Calculated properties

compound	symmetry	method	volume-normalised absorption cross-section of a small spherical particle in water over 400–700 nm [μm²/μm³]	volume-normalised absorption cross-section of a small spherical particle in water over 700–1350 nm [μm²/μm³]
tetragonal Mg₂Pt₄Cu₂B	I4/mmm	r2SCAN	17	6.8
tetragonal HfRhAl₅	P4/mmm	r2SCAN	14	6.5
tetragonal La₂Rh₄Ge₃Si	P4̄m2	r2SCAN	20	6.3
Pd7ZnAs2	I4/mmm	r2SCAN	18	4.9
Y7Rh2Te2	Imm2	r2SCAN	19	7.0
orthorhombic Ba₃MgIn	Cmcm	r2SCAN	35	7.7
tetragonal Y₅As₄S	I4/m	r2SCAN	10	10
tetragonal La₂PdPt₃As₄	P4̄m2	r2SCAN	16	7.6
SrMg2Pt	Cmcm	r2SCAN	31	5.8
C14 Ti₂Ni₃Si	-	r2SCAN	13	4.5
Ba2ScHfS6	Fm-3m	r²SCAN+rVV10	5.2	1.5
Cr3Ge	Pm-3n	r2SCAN	10	3.6